Calculated properties

| crystal | system | method | remark | log10 of the pseudo-first-order Eyring rate constant per bond in s⁻¹ at 80 °C in pure water | log10 of the pseudo-first-order Eyring rate constant per bond in s⁻¹ at 160 °C in pure water |
|---|---|---|---|---|---|
| aqueous Si-O hydrolysis of low-k OSG (cluster model Si(CH3)(OH)2-OSiH3) | microsolvated by 3 additional waters, in pure water, associative channel | DLPNO-CCSD(T)/CBS//B3LYP-D4 plus ωB97M-V/SMD solvation | this method missed its lab check; the change with temperature is unreliable | -6.1 | -4.4 |